Computed values

| compound | symmetry | system | functional | remark | surface energy per unit area [J/m²] |
|---|---|---|---|---|---|
| orthorhombic Zr₂BN(001) | Cmcm | 6.4-Å-thick slab | HSE | doubtful: it includes the strain energy of another functional's geometry | 2.7 |
| orthorhombic In₂STe₂(100) | Imm2 | 4.4-Å-thick slab | r²SCAN | - | 0.3 |
| monoclinic In₅N₂AsSb₂(010) | Cm | 4.0-Å-thick slab | PET-MAD-S 1.6 (machine-learned potential) | - | 0.4 |
| hexagonal Au₃Ag₂In(11-20) | P-6m2 | 7.4-Å-thick slab | GGA-PBEsol | - | 0.9 |
| tetragonal La₂Pd₂Sn(101) | P4/mbm | 12.2-Å-thick slab | r²SCAN | - | 1.1 |
| orthorhombic Pt₆Cu₅Sb(001) | Immm | 17.8-Å-thick slab | PET-OMat-S (machine-learned potential) | - | 1.8 |
| monoclinic La₂NiPtO₆(010) | P2₁/c | 11.3-Å-thick slab | r²SCAN+rVV10 | doubtful: it includes the strain energy of another functional's geometry | 1.7 |
| monoclinic Co₂V₂O₇(110) | C2/m | 9.8-Å-thick slab | r²SCAN+rVV10 | doubtful: it includes the strain energy of another functional's geometry | 0.7 |
| Y5SbBi4 | Immm | (100) surface, 8.8 Å film | SG4 | doubtful: it includes the strain energy of another functional's geometry | 1.1 |
| tetragonal Co₂ZnGe(110) | P4/mmm | 4.0-Å-thick slab | MACE-MPA-0 (machine-learned potential) | - | 1.3 |
| tetragonal Hf₃Zr₂CN₄(110) | I4/mmm | 6.8-Å-thick slab | PET-OMAD-S (machine-learned potential) | - | 1.5 |
| tetragonal Zn₂In₃(100) | P4/mbm | 14.4-Å-thick slab | MACE-MPA-0 (machine-learned potential) | - | 0.4 |
| TiVO4 | Pmma | (001) surface, 9.4 Å film | HISS | doubtful: it includes the strain energy of another functional's geometry | 1.7 |
| hexagonal HfCu₂(10-11) | P6/mmm | 11.2-Å-thick slab | r²SCAN | - | 1.8 |
| LiO | Pnma | (001) surface, 12.3 Å film | r²SCAN+rVV10 | - | 1.2 |
| tetragonal YC₂(001) | - | 15.4-Å-thick slab | r²SCAN+rVV10 | - | 1.4 |
| tetragonal BaCuAs(100) | I4₁md | 6.6-Å-thick slab | r²SCAN+D3(BJ)+SOC | doubtful: it includes the strain energy of another functional's geometry | 1.1 |
| monoclinic SrAsH(110) | P2₁/m | 9.5-Å-thick slab | GGA-PBEsol | - | 0.4 |
| rhombohedral BaMgAuZn(11-20) | R3m | 4.7-Å-thick slab | PET-OMat-S (machine-learned potential) | - | 0.5 |
| orthorhombic SrNiAl₂(001) | Cmcm | 10.7-Å-thick slab | HSE | doubtful: it includes the strain energy of another functional's geometry | 1.2 |
| Heusler ScPd₂Al(110) | - | 6.7-Å-thick slab | PET-MAD-S 1.6 (machine-learned potential) | - | 1.4 |
| monoclinic AuO(001) | C2/c | 7.7-Å-thick slab | r²SCAN | - | 1.2 |
| TiWO3 | C2/m | (100) surface, 10.4 Å film | HSE | doubtful: it includes the strain energy of another functional's geometry | 1.1 |
| HfMoSb4 | Cm | (010) surface, 9.0 Å film | r²SCAN+SOC | doubtful: it includes the strain energy of another functional's geometry | 1.2 |
| TiTa2C2 | C2/c | (110) surface, 17.7 Å film | HSE | doubtful: it includes the strain energy of another functional's geometry | 3.6 |
| tetragonal WCr₄(110) | I4/m | 4.6-Å-thick slab | DFT-LDA | doubtful: it includes the strain energy of another functional's geometry | 3.8 |
| tetragonal CrCo₄(001) | I4/m | 5.2-Å-thick slab | GGA-PBEsol | doubtful | 3.2 |
| monoclinic Pd₈SbSe₂(110) | C2/m | 7.7-Å-thick slab | HSE | doubtful: it includes the strain energy of another functional's geometry | 0.9 |
| BaAgSbSe3 | P21/m | (010) surface, 4.2 Å film | optB88-vdW | doubtful: it includes the strain energy of another functional's geometry | 0.5 |
| monoclinic ordered Hf₀.₂Ti₀.₈C(110) | C2/m | 8.8-Å-thick slab | GGA-PBEsol | - | 3.8 |
| SnS | I4/m | (110) surface, 11.8 Å film | HISS | doubtful: it includes the strain energy of another functional's geometry | 0.1 |
| tetragonal La₄PdZn(101) | P4/mcc | 4.7-Å-thick slab | r²SCAN | doubtful: it includes the strain energy of another functional's geometry | 0.7 |